{"compound": "LiHfRhSn", "space_group": "F-43m", "method": "HSE06", "calculated energy gap [eV]": 1.81}
{"compound": "MoMgZn2", "space_group": "P4/mmm, tetragonal", "system": "at the lattice parameters of MoAgZn2", "method": "PBEsol", "basal-plane ρλ [10⁻¹⁶ Ω m²]": 8.283, "ρλ along the c-axis [10⁻¹⁶ Ω m²]": 13.50}
{"compound": "Y3As2Bi", "space_group": "P-3m1", "method": "r²SCAN", "average volume per atom [Å³ per atom]": 26.8}
{"compound": "NbCoMo4", "space_group": "Cmm2, orthorhombic", "method": "HSE06", "remark": "doubtful: a missing or small moment may come from starting with too little spin, or none", "mean density of states in a window of roughly ±0.2 eV centred on EF [states/eV per atom]": 0.511}
{"compound": "LaRh2NiB", "space_group": "P4/mmm, tetragonal", "method": "r²SCAN", "mean density of states in a window of roughly ±0.4 eV centred on EF [states/eV per atom]": 0.223, "Γ-point frequency of the computational cell's topmost phonon branch [cm⁻¹]": 591.6}
{"compound": "Ga5BP6", "space_group": "Pmm2, orthorhombic", "system": "at the lattice parameters of Ga5BAs6", "method": "HSE06", "calculated smallest direct gap [eV]": 1.859}
{"compound": "AlBNP", "space_group": "Pmc21, orthorhombic", "method": "r²SCAN", "lowest q = 0 optical phonon frequency ν_opt (minus sign if imaginary) [cm⁻¹]": 172.9, "average lattice thermal conductivity at 300 K [W m-1 K-1]": 67.14, "directionally averaged lattice thermal conductivity at 300 K without isotope scattering [W m-1 K-1]": 67.98}
{"compound": "CaMg2As2O8", "space_group": "P-3, trigonal", "method": "MACE-MPA-0 (machine-learned potential)", "formation energy per atom [eV per atom]": -2.26}
{"compound": "In2Sb2Te5Se", "space_group": "Pm, monoclinic", "method": "BEEF-vdW", "formation energy per atom [eV per atom]": -0.22}
{"compound": "InGa2B2P5", "space_group": "R3m, rhombohedral", "method": "r²SCAN", "calculated density [g/cc]": 4.034, "average distance from each atom to its closest neighbor [Å]": 2.151, "a-axis length [Å]": 3.658, "c-axis lattice parameter [Å]": 45.90, "average first-shell bond length around the P site [Å]": 2.203}
{"compound": "Sn2SiC", "space_group": "P3m1, trigonal", "method": "r²SCAN", "formation energy per atom [eV per atom]": 0.50}
{"compound": "Cd2Sn2As2BiSb", "space_group": "C2, monoclinic", "system": "under an applied pressure of 2 GPa", "method": "r²SCAN", "lowest q = 0 optical phonon frequency ν_opt (minus sign if imaginary) [cm⁻¹]": 28.48}